Calculated properties

Crystal & Symmetry & Case & Functional & Remark & Result & experiment \\
\hline
FrRb3Se2 & P-4m2, no. 115 & neutral vacant francium site (VFr), 24 atoms per supercell & r2SCAN & - & mean outward shift of the defect site's first shell of neighbours 0.074 Å; largest shift of a host atom 0.291 Å & - \\
Hf2NbGe & P4/mmm, no. 123 & neutral germanium antisite on the hafnium site (GeHf), 32 atoms per supercell & PBEsol & - & density of states within about 0.4 eV of the Fermi level 0.803 states/eV per atom & - \\
LaCuO3 & Pbcm, no. 57 & (010) face, thickness t = 6.3 Å & r²SCAN+D3(BJ) & - & surface energy 1.21 J/m² & - \\
HfNb2Mo & F-43m, no. 216 & substitutional scandium impurity at the hafnium site (ScHf), sublattice concentration 1/8 & r2SCAN & - & substitution energy 0.53 eV & - \\
In6GaPAs6 & R3m, no. 160 & neutral interstitial oxygen atom (O_i), 42-atom supercell, elemental reference states & r2SCAN & - & formation energy -0.79 eV & - \\
SnGeTe3 & - & substitutional indium impurity at the germanium site (InGe) in a sheet, sublattice concentration 1/6 & r²SCAN+SOC & - & work function 4.98 eV & - \\
CaMg2Cu4 & I4/mmm, no. 139 & neutral calcium antisite on the magnesium site (CaMg), 28 atoms per supercell & TASK & - & density of states within about 0.4 eV of the Fermi level 0.339 states/eV per atom & - \\
ScIr2Ga7 & Fmmm, no. 69 & substitutional aluminum impurity at the gallium site (AlGa) (4-fold site), sublattice concentration 1/21 & SevenNet-l3i5 (machine-learned potential) & - & substitution energy -0.27 eV & - \\
Cd2HgS3 & P3m1, no. 156 & - & PBEsol+D3(BJ) & - & volume 24.5 Å³ per atom & - \\
Ga-III & I4/mmm, no. 139 & (110) face, thickness t = 14.0 Å & LDA & doubtful: it includes the strain energy of another functional's geometry & surface energy 0.80 J/m² & Ga (Cmce): mean surface energy = 0.767 J/m² (283 to 293 K) \\
SnCl2 & C2/m & - & rVV10 & - & mean electron effective mass 0.44 electron masses & - \\
La2CuAl3 & P63/mmc & - & HSE06 & - & density of states within about 0.4 eV of the Fermi level 0.436 states/eV per atom & - \\